{"formula": "Nb₄W₃Mo₄", "sg": "C2/m, monoclinic", "xc": "r2SCAN", "bare Drude plasma energy [eV]": 7.01, "smallest eigenvalue of the unscreened plasma frequency tensor [eV]": 6.74, "lowest plasmon excitation energy [eV]": 10.86, "−ε′/ε″ (633 nm)": 0.14, "solar absorptance of an opaque sample [%]": 33, "luminous transmittance T_lum for a 10 nm thin film [%]": 17}
{"formula": "Y₂MgCu₂", "sg": "Immm, orthorhombic", "xc": "r2SCAN", "σ_abs/V for a small spherical nanoparticle in water at λ = 400–700 nm [μm²/μm³]": 31, "σ_abs/V for a small spherical nanoparticle in water at λ = 700–1350 nm [μm²/μm³]": 4.9}
{"formula": "InZrTe", "sg": "P4/nmm, tetragonal", "xc": "r2SCAN", "In 5s partial density of states at the Fermi level per eV per In atom": 0.025, "In 5p partial density of states at the Fermi level per eV per In atom": 0.38, "Zr 4d partial density of states at the Fermi level per eV per Zr atom": 0.81, "Te 5s partial density of states at the Fermi level per eV per Te atom": 0.007, "Te 5p partial density of states at the Fermi level per eV per Te atom": 0.20}
{"formula": "La₂SbSe₅", "sg": "Pbam, orthorhombic", "case": "121Sb Mössbauer parameters", "xc": "r2SCAN+rVV10", "Sb IS vs. InSb [mm/s]": -4.79, "quadrupolar coupling constant at the Sb nucleus [mm/s]": 0.97, "principal EFG component V_zz at the Sb site [×10²¹ V/m²]": -2.21, "EFG asymmetry parameter η at the Sb site": 0.63}
{"formula": "LiTlTcBr₆", "sg": "P3̄1c, trigonal", "xc": "r2SCAN+rVV10", "Br quadrupolar coupling constant C_Q (absolute value) [MHz]": 243, "highest pure quadrupole resonance frequency of bromine [MHz]": 123}
{"formula": "Mg₃Pt₄Si₂", "sg": "C2/m, monoclinic", "xc": "r2SCAN", "ε′(633 nm)": -11, "imaginary permittivity ε″ at 633 nm": 19}
{"formula": "LaAgAl3", "sg": "I4mm", "xc": "r2SCAN", "G [GPa]": 47.0, "modulus of elasticity [GPa]": 118, "Poisson's ratio": 0.26, "ρ [g/cc]": 5.16, "hydrostatic bulk modulus [GPa]": 81.9, "A^U": 0.36}
{"formula": "CsMgScBr₆", "sg": "P312, trigonal", "xc": "r2SCAN+rVV10", "effective mass of electrons [mₑ]": 20.00}
{"formula": "Tl₂HfI₆", "sg": "R3̄, rhombohedral", "xc": "r2SCAN+rVV10", "principal EFG component V_zz at the Tl site [×10²¹ V/m²]": 4.46, "EFG asymmetry parameter η at the Tl site": 0.00, "principal EFG component V_zz at the Hf site [×10²¹ V/m²]": 1.18, "EFG asymmetry parameter η at the Hf site": 0.00, "Hf quadrupolar coupling constant C_Q (absolute value) [MHz]": 95.8, "highest pure quadrupole resonance frequency of hafnium [MHz]": 20.5}
{"formula": "CoFeF₆", "sg": "P1̄, triclinic", "xc": "r2SCAN+U", "ΔH_f [eV atom⁻¹]": -2.4}
{"formula": "AgBi2InS5", "sg": "Cmc21", "xc": "r2SCAN", "effective mass of holes in the a direction [mₑ]": 0.49, "m_h* along b [mₑ]": 3.6, "m_h* along c [mₑ]": 4.3}
{"formula": "AgInHfS₃", "sg": "Cmcm, orthorhombic", "xc": "r2SCAN", "mean Bader charge on silver atoms [e]": 0.23, "mean Bader charge on indium atoms [e]": 0.86, "mean Bader charge on hafnium atoms [e]": 2.25, "mean Bader charge on sulfur atoms [e]": -1.12}